Calculated properties

| formula | space group | case | functional | remark | result |
|---|---|---|---|---|---|
| clean platinum (111) surface | - | reaction AcOH → C2H3O2* + H* (by C-H scission; AcOH = acetic acid), 1.07 nm² cell, gas at 10 Pa | transition-state theory on r2SCAN+rVV10 | this method missed its lab check on sticking probabilities; its electronic state is in doubt; with estimated vibrations | log10 of the prefactor of the reaction from the adsorbed state in s⁻¹ (250 °C) 12.4; log10 of the rate constant of the reaction from the adsorbed state in s⁻¹ (250 °C) 3.7 |
| a-InGaZnO₄ | - | Zn atom (neighbours O at 1.90, 1.97 and 2.03 Å; H at 1.71 Å; nearest metal Ga at 2.93 Å; 1.71 Å from the defect) at an O vacancy holding two H (charge 0; as two H on metals; the missing O was bonded to 2 In, 1 Ga and 1 Zn; nearest metals In at 2.1 Å, Zn at 2.2 Å, Ga at 2.3 Å, In at 2.6 Å and Zn at 3.0 Å) | r2SCAN ΔSCF | not checked against measurements; a learned potential made the glass | core-level Zn 2p binding-energy shift (relative to its element's mean in the defect-free film) 0.24 eV |
| W | Im-3m | Co on W's site at the 1/2⟨111⟩ 71° mixed dislocation, Burgers vector 1/2⟨111⟩, line along ⟨111⟩, glide plane (110), one defect per 8.2 Å of line | DFT-PBEsol | the same calculation in r2SCAN missed its lab check | binding energy to the dislocation (positive if they attract) 1.61 eV |
| (2×1) Si(001) with H termination everywhere else | - | band of the Ge-Cl stretch of Cl bonded to Ge (one mode per cell) at the reacting site after the step SiH3Cl(g) → SiH3* + Cl* (at neighbouring atoms of two dimers in one row (bare Ge and bare Ge)), 2.4 nm² cell | rev-vdW-DF2 | the product may have lower forms | harmonic wavenumber 355 cm-1 |
| dried amorphous SiO2, with strained, exposed Si and 1.4 free OH per nm² | - | Mo atom (in Cl4MoO; bonded to O and 4 Cl, and to O of the surface) of reacted MoOCl4 (inserted into a surface Si-O bond), coverage 0.69 per nm² | HSE06 ΔSCF on r2SCAN+rVV10 geometries | its lab check passed, but had no case like this; one small patch, and a learned potential made the glass; the surface is metastable, as it has a lower form; its calibration, in a metal, may not carry over; other products may be lower; less sure, as electrons probably drifted into a level that the hole pulls down; functionals disagree widely; less sure for a transition metal in a compound | core-level Mo 3d5/2 binding energy (from the vacuum level of the adsorbate-free surface, calibrated to one measured line) 240.40 eV |
| a-InGaZnO (In:Ga:Zn = 1:2:1) | - | O atom (neighbours Ga at 1.89 Å (which has 4 O), In at 2.20 Å (5 O), In at 2.24 Å (5 O); 2.34 Å from the defect) at an O vacancy (charge +1; the missing O was bonded to 3 In; nearest metals In at 2.0 Å, In at 2.2 Å, In at 2.8 Å, Ga at 3.3 Å and Ga at 3.9 Å) | HSE06 on r2SCAN geometries | not checked against measurements; a learned potential made the glass; this form is never the stable one in HSE06 | isotropic ¹⁷O hyperfine coupling -76.6 MHz; principal ¹⁷O hyperfine value (smallest in size) -66.6 MHz; principal ¹⁷O hyperfine value (middle in size) -66.9 MHz; principal ¹⁷O hyperfine value (largest in size) -96.4 MHz |
| bare Cu(111) substrate | - | ordered monolayer of the alkyne C20H38 (R-C≡CH → RCC* + ½ H2, R = octadecyl), 3.64 molecules per nm², 1 per cell | optB88-vdW on rev-vdW-DF2 geometries | not checked against measurements; noisy by about 0.05 eV | work function of the uncoated surface 5.08 eV |
| Si dangling bond bonded to two O atoms and one Si atom near the interface between SiO₂ and Si(110) | - | 1.4 Å into the amorphous SiO2 from interface 1, total charge 0, reaction: Si• + H2O → Si-OH + H | HISS | one path at one site in one model; the released atom ends up bonded, not free; an end point may not be fully relaxed; not checked against measurements | energy of the final state relative to the neutral dangling bond alone and H2O in the gas -0.68 eV |
| amorphous In-Ga-Zn oxide (In:Ga:Zn = 1:3:6) | - | O atom (neighbours Ga at 1.83 Å (which has 4 O), Zn at 1.85 Å (3 O), Zn at 1.94 Å (3 O); 2.5 Å from the defect) at an O vacancy holding one H (charge +1; as H on metal; the missing O was bonded to 2 Ga and 1 Zn; nearest metals Ga at 1.8 Å, Zn at 2.3 Å, Ga at 2.3 Å, Zn at 3.1 Å and Ga at 3.1 Å) | LAK on r2SCAN geometries | such values missed their lab check; a learned potential made the glass | quadrupole coupling C_Q of ¹⁷O 5.05 MHz; field-gradient asymmetry η 0.27 |
| a-Ga₂O₃ | - | Ga atom (bonded to 5 O; to 4 O without the defect; 3.20 Å from the defect) at an O vacancy holding one H (charge +1; as H on metal; the missing O was bonded to 3 Ga; nearest metals Ga at 1.7 Å, Ga at 1.9 Å, Ga at 2.1 Å, Ga at 3.3 Å and Ga at 3.4 Å) | DFT-r2SCAN | such values missed their lab check; a learned potential made the glass | quadrupole coupling C_Q of ⁷¹Ga -6.1 MHz; field-gradient asymmetry η 0.65 |
| non-crystalline Ga-Zn oxide of metal composition Ga:Zn = 5:1 | - | Ga atom (with a share of the trapped electrons; neighbours O at 1.92, 2.07 and 2.16 Å; H at 1.70 Å; nearest metal Ga at 2.54 Å; 1.17 Å from the defect) at an O vacancy holding one H (charge -1; as H on metal; the missing O was bonded to 2 Ga and 1 Zn; nearest metals Ga at 1.2 Å, Ga at 1.8 Å, Zn at 2.5 Å, Ga at 3.3 Å and Ga at 3.3 Å) | HSE06 ΔSCF on r2SCAN geometries | not checked against measurements; a learned potential made the glass; metals trap two of the electrons, and in HSE06 such forms are almost never as stable as charge +1; without the cell's charged background, about 0.2 eV higher per unit of positive charge | core-level Ga 2p binding-energy shift (relative to its element's mean in the defect-free film) -0.59 eV |
| a-InGaZnO (In:Ga:Zn = 1:1:2) | - | O atom (bonded to 2 Ga and 1 Zn at 1.89 to 2.03 Å), defect-free, quenched sample 5 | HSE06 on r2SCAN geometries | such values missed their lab check; a learned potential made the glass | quadrupole coupling C_Q of ¹⁷O 5.00 MHz |
| (01-12) GaF₃ at the fivefold site | - | ligand transfer F* + AlCl(CH3)2 → CH3* + AlFCl(CH3), which hands CH3 to a top Ga atom (originally bonded to 5 F), 2.01 nm² cell | transition-state theory on r2SCAN+rVV10 | this method missed its lab check on barriers; the products lie above the transition state | log10 of the rate constant of crossing the barrier in s⁻¹ (from the adsorbed state, 150 °C) 7.9; log10 of the rate constant of crossing the barrier in s⁻¹ (from the adsorbed state, 250 °C) 8.6; log10 of the rate constant of crossing the barrier in s⁻¹ (from the adsorbed state, 350 °C) 9.0 |
| HiPr-amd adsorbed on Al/Co-terminated CoAl(110) | - | HiPr-amd: N,N'-diisopropylacetamidine | optB88-vdW//rev-vdW-DF2 | the same calculation in rev-vdW-DF2 missed its lab check; the program warned about an electronic state | adsorption energy (negative if bound) -1.66 eV; formation energy (against CH4(g), NH3(g) and H2(g)) 4.97 eV |
| gas-phase dissociative electron attachment e⁻ + SiF3(OMe) → SiF3⁻ + OCH3 | - | - | ωB97M-V//ωB97X-D3(BJ) | not checked against measurements | thermochemical threshold energy at 0 K 2.84 eV |
| single Li atom on freestanding pristine monolayer 1H-MoSe₂ | - | where it lands | r2SCAN+rVV10 | this method missed its lab check | distance from the sheet's mid-plane 3.17 Å |